First-principles data

formula  system  functional  remark  binding energy (positive if bound) relative to 2 separate atoms of interstitial H 6.4 Å into the amorphous SiO2 (Fermi level at the CBM of orthorhombic HfO2) [eV]
V_O–2H complex near the o-HfO$_2$(100)/a-SiO$_2$ interface  depth into orthorhombic HfO$_2$ from interface 1: 0.3 Å  DFT-r2SCAN  one site in one model; not checked against measurements  -0.32